Simulation summary

With GGA-PBEsol, we obtain for moncheite (PtTe2) (-2.4% biaxial strain in the (0001) plane, other dimensions held) a density of states N(E) averaged over approximately EF ± 0.2 eV of 0.436 states/eV per atom, an average electron speed at the Fermi level of 6.192 10⁵ m/s, an E(ε) − E(0) of 19.99 meV per atom and an average of the two in-plane principal stresses (tension taken as positive) of -5.801 GPa.

With HSE, we obtain for B3AlAsSb3 [P3m1] a calculated band gap of 0.00 eV.

With HSE, we obtain for tetragonal BeCdSi2As4 [I-4] (-0.75% uniaxial strain along [001]) a lowest optical phonon frequency at Γ (imaginary shown as negative) of 79.02 cm^-1.

Calculations on BaSrCuO2Se [I4/mmm] (+0.5% biaxial strain in the (001) plane) with GGA-PBEsol yield a lowest optical phonon frequency at Γ (imaginary shown as negative) of 84.14 cm^-1.

Calculations on GePtO4 [Cmmm] with r²SCAN yield a density ρ of 9.013 g/cm3, an average nearest-neighbor distance of 1.912 angstrom, a unit-cell parameter a of 6.339 angstrom, a unit-cell parameter b of 6.350 angstrom, a unit-cell parameter c of 3.037 angstrom and a mean distance d_avg of the 6 nearest atoms from the Ge site of 1.906 angstrom.

Calculations on Rb4HCl3 [Cmmm] (at 2 GPa) with r²SCAN yield a unit-cell parameter a of 8.905 angstrom, a unit-cell parameter b of 12.57 angstrom, a unit-cell parameter c of 4.443 angstrom, a density ρ of 3.000 g/cm3, an average nearest-neighbor distance of 3.087 angstrom and a minimum distance from H to its nearest neighbors of 3.022 angstrom.

Calculations on Sc3LiAl2 [P4/mmm] with HSE yield a formation energy from the elements of -0.31 eV/atom.

Calculations on LiNbO2 [P63/mmc] with HSE yield a calculated minimum vertical band gap of 2.450 eV.

With MACE-MPA-0 (machine-learned potential), we obtain for tetragonal Sc2Au4ZnGa [P4/mmm] (remark: without LO-TO splitting) a top zone-centre optical mode of 187 cm^-1.

With r²SCAN, we obtain for orthorhombic MgAl [Pmmm] a volume of 18.9 Å^3/atom.

Calculations on monoclinic Sn2Pb2S2TeSe [Pm] with HSE yield a calculated band gap of 1.00 eV.

Calculations on monoclinic Sc2CuAl3 [Cm] with MACE-MPA-0 (machine-learned potential) yield a lowest optical phonon frequency at Γ (imaginary shown as negative) of 42.98 cm^-1.

With PET-MAD-S 1.6 (machine-learned potential), we obtain for tetragonal SrRhSi6 [P4/mmm] a B0 of 100 GPa.

With HSE, we obtain for monoclinic Ag4Cd2Si2Se7S [Pm] a density ρ of 5.279 g/cm3, an average nearest-neighbor distance of 2.386 angstrom, a unit-cell parameter a of 6.855 angstrom, a unit-cell parameter b of 8.080 angstrom, a unit-cell parameter c of 7.368 angstrom and an interaxial angle β in the conventional cell of 90.13 degrees.

With r²SCAN, we obtain for MgZr2Rh [P4mm] (at 6 GPa) (remark: doubtful) a minimum distance from Rh to its nearest neighbors of 2.727 angstrom.

With GGA-PBEsol, we obtain for alpha-TeO2 [P41212] (-3% biaxial strain in the (110) plane, other dimensions held) a static k value of 30.6. In experiments on unstrained TeO2 (P41212), the static permittivity is 23.44 (single crystal).

Calculations on orthorhombic PbSi3CGe3 [Amm2] (+2.25% biaxial strain in the (010) plane, other dimensions held) with HSE yield a lowest optical phonon frequency at Γ (imaginary shown as negative) of 53.77 cm^-1.

With r2SCAN+rVV10, we obtain for cubic ZnZr3O [Pm-3m] a volume of 17.1 Å^3/atom.

With MS-B86bl, we obtain for hexagonal YRu6P4 [P-6m2] a calculated band gap of 0.00 eV.

With PET-OMat-S (machine-learned potential), we obtain for orthorhombic Sc2SnTe4 [Cmmm] a B0 of 43 GPa.

With r2SCAN+D3(BJ), we obtain for rhombohedral Sr3Bi2S4Te2 [R-3m] a hole conductivity effective mass (directional harmonic mean) of 0.882 m₀.

Calculations on cubic RuO2 [Pa-3] with HSE yield a formation energy from the elements of -0.85 eV/atom. In the lab, RuO2 (tetragonal, P42/mnm) shows a formation enthalpy of -305 kJ/mol (298 K).

Calculations on In5Al3P8 [R3m] with HSE yield a calculated minimum vertical band gap of 1.943 eV.

Calculations on KCs2P [Fm-3m] with GGA-PBEsol (remark: doubtful) yield a relative permittivity εr (electronic contribution, averaged over directions) of 7.524 and an orientationally averaged refractive index in the long-wavelength limit of 2.743.

With evGW0@PBEsol, we obtain for monoclinic Hf2ZrSeS5 [Cm] a calculated band gap of 1.74 eV.

Calculations on monoclinic Hf3S5Se [Cm] with HSE06+D3(BJ) yield a volume of 21.7 Å^3/atom.

With GGA-PBEsol, we obtain for Sn5SSe2Te2 [R3m] a lowest optical phonon frequency at Γ (imaginary shown as negative) of 15.12 cm^-1.

Calculations on rhombohedral GaAl3BP5 [R3m] with DD-PBE0 yield a calculated band gap of 1.61 eV.

Calculations on tetragonal Bi2O2Te [I4/mmm] (-1.6% biaxial strain in the (001) plane) with MACE-MPA-0 (machine-learned potential) (remark: without LO-TO splitting) yield a top zone-centre optical mode of 416 cm^-1.

Calculations on tetragonal Cs2CuAuCl6 [I4/mmm] with PBE0 yield a calculated band gap of 2.04 eV.

With PBEsol+SOC, we obtain for orthorhombic ZrTiPbO2 [Cmcm] a density of states N(E) averaged over approximately EF ± 0.2 eV of 0.655 states/eV per atom, a largest on-site spin moment of 0.520 μ_B and a largest single-atom μ_orb (magnitude) of 0.015 μ_B.

With GGA-PBEsol, we obtain for tetragonal La2YAlN [P4/mmm] a volume of 24.1 Å^3/atom.